Calculated properties

At the r2SCAN level, BaAg4Se3 (Cmcm, #63) (temperature: 600, carriers: holes, doping: 19) shows a hole drift mobility along the second-best axis at T = 600 K from AMSET of 4 cm2/V·s, a Fröhlich scattering fraction for holes in the impurity-free crystal at 600 K of 99 %, a polar optical phonon scattering rate of holes in the pure crystal at 600 K of 292.3 per ps, a μp from AMSET at 600 K and 10¹⁹ holes/cm³ of 13 cm2/V·s, a hole conductivity σp from AMSET (10¹⁹ holes/cm³, 600 K) of 21 S/cm and a p-type PF_max (AMSET, best axis, 600 K) of 7.9 μW/(cm K²).
At the r2SCAN level, wurtzite-derived orthorhombic zinc tin nitride (Pna21, #33) (temperature: 600, carriers: holes, doping: 19) shows a hole drift mobility along the second-best axis at T = 600 K from AMSET of 8 cm2/V·s, a Fröhlich scattering fraction for holes in the impurity-free crystal at 600 K of 90 %, a polar optical phonon scattering rate of holes in the pure crystal at 600 K of 111.6 per ps, a μp from AMSET at 600 K and 10¹⁹ holes/cm³ of 7 cm2/V·s, a hole conductivity σp from AMSET (10¹⁹ holes/cm³, 600 K) of 12 S/cm and a p-type PF_max (AMSET, best axis, 600 K) of 18.0 μW/(cm K²).
According to r2SCAN, half-Heusler TaRhSn (temperature: 600, carriers: holes, doping: 19) has a hole drift mobility along the second-best axis at T = 600 K from AMSET of 16 cm2/V·s, a Fröhlich scattering fraction for holes in the impurity-free crystal at 600 K of 83 %, a polar optical phonon scattering rate of holes in the pure crystal at 600 K of 79.4 per ps, a μp from AMSET at 600 K and 10¹⁹ holes/cm³ of 14 cm2/V·s, a hole conductivity σp from AMSET (10¹⁹ holes/cm³, 600 K) of 23 S/cm and a p-type PF_max (AMSET, best axis, 600 K) of 107.0 μW/(cm K²).
At the r2SCAN level, Sr3In2P4 (Pnnm) (temperature: 600, carriers: holes, doping: 19) shows a hole drift mobility along the second-best axis at T = 600 K from AMSET of 10 cm2/V·s, a Fröhlich scattering fraction for holes in the impurity-free crystal at 600 K of 97 %, a polar optical phonon scattering rate of holes in the pure crystal at 600 K of 181.4 per ps, a μp from AMSET at 600 K and 10¹⁹ holes/cm³ of 12 cm2/V·s, a hole conductivity σp from AMSET (10¹⁹ holes/cm³, 600 K) of 20 S/cm and a p-type PF_max (AMSET, best axis, 600 K) of 9.0 μW/(cm K²).